Calculations on ordered In0.2Ga0.6Al0.2Sb (Imm2, orthorhombic) (biaxially strained by +2.4% in the (001) plane) with PBE+D4 yield an avg. in-plane stress (+ = tension) of 1.580 GPa.
With DFT-PBE, we obtain for YGa3O6 (R3, rhombohedral) (-3% biaxial (0001) strain at constant perpendicular cell length) an avg. in-plane stress (+ = tension) of -15.30 GPa.
Calculations on tungsten trisulfide (WS3) (Pm-3m, cubic) (biaxially strained by +3% in the (001) plane) with DFT-PBEsol yield an avg. in-plane stress (+ = tension) of 6.309 GPa.
Calculations on Sc2InGaO6 (R3) (-3.6% biaxial strain in the (0001) plane) with DFT-PBEsol yield an avg. in-plane stress (+ = tension) of -13.50 GPa.
With PBE+D3(BJ), we obtain for ordered GaTe0.25Se0.25S0.5 (P3m1, trigonal) (biaxially strained by -3.6% in the (0001) plane) an avg. in-plane stress (+ = tension) of -4.662 GPa.
Calculations on cubic Y2O3 (Ia-3) (+2.4% biaxial strain in the (001) plane, other dimensions held) with DFT-r2SCAN yield an avg. in-plane stress (+ = tension) of 7.282 GPa.
With DFT-PBE, we obtain for Hf2CSi (R-3m, rhombohedral) (+2% biaxial (0001) strain at constant perpendicular cell length) an avg. in-plane stress (+ = tension) of 6.562 GPa.
With DFT-PBEsol, we obtain for ordered Ge0.375Si0.625 (Pmm2, orthorhombic) (biaxially strained by +3% in the (001) plane) an avg. in-plane stress (+ = tension) of 3.983 GPa.
Calculations on ordered SrHf0.5Ti0.5O3 (P4/mmm, tetragonal) (biaxially strained by -2.4% in the (001) plane) with DFT-PBEsol yield an avg. in-plane stress (+ = tension) of -11.23 GPa.
With DFT (LDA), we obtain for ordered Ge0.5Si2.5N4 (Pm, monoclinic) (+2.4% biaxial (010) strain at constant perpendicular cell length) an avg. in-plane stress (+ = tension) of 13.04 GPa.
With DFT-PBEsol, we obtain for CoPdCu (P-3m1, trigonal) (+1.5% biaxial (0001) strain at constant perpendicular cell length) (remark: doubtful) an avg. in-plane stress (+ = tension) of 6.287 GPa.
With DFT-PBEsol, we obtain for ordered Ba0.5Ca0.5TiO3 (P4/mmm, tetragonal) (biaxially strained by +3% in the (001) plane) an avg. in-plane stress (+ = tension) of 9.842 GPa.
Calculations on beta-Ge3N4 (P63/m) (+2.4% biaxial strain in the (0001) plane) with DFT-PBEsol yield an avg. in-plane stress (+ = tension) of 9.343 GPa.
With DFT-PBE, we obtain for MgCd5S3Te3 (Pm) (+3.6% biaxial strain in the (001) plane, other dimensions held) an avg. in-plane stress (+ = tension) of 3.050 GPa.
Calculations on ordered CdS0.75Se0.25 (Cm, monoclinic) (-4.5% biaxial (001) strain at constant perpendicular cell length) with DFT-PBE yield an avg. in-plane stress (+ = tension) of -6.138 GPa.
Calculations on ordered W0.5Mo0.5Te2 (P-3m1, trigonal) (+1.5% biaxial (0001) strain at constant perpendicular cell length) with rev-vdW-DF2 yield an avg. in-plane stress (+ = tension) of 2.232 GPa.
With DFT-PBEsol, we obtain for HfTiO4 (C2/m) (+1.6% biaxial strain in the (001) plane, other dimensions held) an avg. in-plane stress (+ = tension) of 6.426 GPa.
With DFT-PBEsol, we obtain for ordered SnSe0.25Te0.75 (P4/mmm, tetragonal) (biaxially strained by -3% in the (001) plane) an avg. in-plane stress (+ = tension) of -5.243 GPa.
Calculations on Ba2TiSnO6 (P4/mmm) (-2.25% biaxial strain in the (110) plane, other dimensions held) with DFT-PBEsol yield an avg. in-plane stress (+ = tension) of -10.21 GPa.
With rVV10, we obtain for Ni3CuAl4 (R-3m, rhombohedral) (biaxially strained by +2% in the (0001) plane) (remark: doubtful) an avg. in-plane stress (+ = tension) of 6.170 GPa.
Calculations on Li2GeTeO6 (R3, rhombohedral) (biaxially strained by -1% in the (11-20) plane) with DFT-PBE yield an avg. in-plane stress (+ = tension) of -3.341 GPa.
Calculations on SrHfTa2O8 (Cm, monoclinic) (biaxially strained by +0.75% in the (001) plane) with SevenNet-0 (machine-learned potential) yield an avg. in-plane stress (+ = tension) of 0.084 GPa.
Calculations on Pb3HfTi2O9 (P-3m1, trigonal) (-3% biaxial (10-10) strain at constant perpendicular cell length) with DFT-PBE yield an avg. in-plane stress (+ = tension) of -10.96 GPa.
With DFT (LDA), we obtain for LiSbSe2 (Cm, monoclinic) (biaxially strained by -3% in the (001) plane) an avg. in-plane stress (+ = tension) of -4.959 GPa.